Simulation summary

GGA-PBEsol run on monoclinic AgHg2GaSeS3 (space group Cm, #8) finished: Voigt–Reuss–Hill shear modulus = 17.63 GPa, E_VRH = 48.27 GPa, highest phonon frequency at q = 0 for the cell used in the calculation = 321.9 cm^-1, E_mix (ref. AgHg2GaSe4 and AgHg2GaS4, both I-42m) = 2.744 meV atom⁻¹, Poisson's ratio (Hill) = 0.369, longitudinal wave velocity of the polycrystalline aggregate = 3.608 km/s
r²SCAN run on orthorhombic Rh3NiPt3 (space group Cmcm, #63) (remark: doubtful) finished: volume = 14.1 A^3/atom